Simulation summary

| Compound | Symmetry | Case | Theory | Remark | Result |
|---|---|---|---|---|---|
| LaAg5Zn7 | C2 | neutral Ag vacancy (site 1 of 3), 26-atom cell | r2SCAN meta-GGA | - | density of states within about 0.4 eV of the Fermi level 0.355 states/eV per atom |
| In5Rh2Ba | Immm, No. 71 | (0 1 0) slab, 15.6 Å film | r2SCAN meta-GGA | - | work function 3.7 eV |
| MoK2O2S2 | C2/c, No. 15 | neutral vacancy on the O sublattice, 28-atom cell, from the pure elements | r2SCAN meta-GGA | - | formation energy 4.7 eV |
| L21 SnPd2Zr | - | - | mBEEF | - | volume 18 Å³ per atom |
| RbI3 | Pnma, No. 62 | (0 1 0) slab, 13.1 Å film | HSE06 hybrid DFT | - | calculated band gap 2.8 eV |
| CuAgO2 | P2_1/c, No. 14 | (0 1 0) slab, 9.8 Å film | DFT-LDA | doubtful: it includes the strain energy of another functional's geometry | surface energy 1.3 J/m² |
| Ga2In2P3As | R3m, No. 160 | neutral vacancy on the P sublattice (site 3 of 6), 48-atom cell, from the pure elements | r²SCAN+rVV10 | doubtful: it includes the strain energy of another functional's geometry | formation energy 3.1 eV |
| AlMg5Ca6 | Immm, No. 71 | - | PET-MAD-S 1.6 (machine-learned potential) | without LO-TO splitting | highest zone-center phonon 213 cm⁻¹ |